First-principles data

Crystal	Space group	Case	Theory	Remark	Result	experiment
hexagonal MoW3S8 (0001) surface	No. 187	-	HSE06, as a correction to r2SCAN+rVV10	-	ionization energy (HSE06) 5.31 eV; depth of the HSE06 conduction band edge below the vacuum level at the most stable surface 4.07 eV	-
monoclinic GaBiF8 (100) surface	No. 12	-	HSE06, as a correction to r2SCAN+rVV10	-	ionization energy (HSE06) 11.59 eV; depth of the HSE06 conduction band edge below the vacuum level at the most stable surface 7.78 eV	-
trigonal TcNiAsO7 (0001) surface	No. 147	-	HSE06, as a correction to r2SCAN+U+rVV10	-	ionization energy (HSE06) 9.67 eV; depth of the HSE06 conduction band edge below the vacuum level at the most stable surface 5.45 eV	-
tetragonal TiWO10P2 (001) surface	No. 85	-	HSE06, as a correction to r2SCAN+U+rVV10	-	ionization energy (HSE06) 9.54 eV; depth of the HSE06 conduction band edge below the vacuum level at the most stable surface 5.29 eV	-
perovskite YGaO3	Pnma	(010) surface, against: GaAs	HSE06, as a correction to r2SCAN	about 0.8 eV less on a face of like energy	ionization energy (HSE06) 7.75 eV; electron affinity χ calculated with HSE06 1.97 eV	-
β-MnO2 (110) surface	No. 136	-	HSE06, as a correction to r2SCAN+rVV10	-	ionization energy (HSE06) 8.76 eV; depth of the HSE06 conduction band edge below the vacuum level at the most stable surface 6.57 eV	MnO2 (β, P42/mnm): electron affinity = 5.29 eV (pyrolytic, high vacuum after heat treatment)
orthorhombic TaCu2CsS4 (010) surface	No. 40	-	HSE06, as a correction to r2SCAN+rVV10	-	ionization energy (HSE06) 4.92 eV; depth of the HSE06 conduction band edge below the vacuum level at the most stable surface 1.76 eV	-
NaLaTe2	R-3m	(0001) surface	HSE06, as a correction to r2SCAN+rVV10	about 1.2 eV more on a face of like energy	ionization energy (HSE06) 4.05 eV; electron affinity χ calculated with HSE06 2.04 eV	-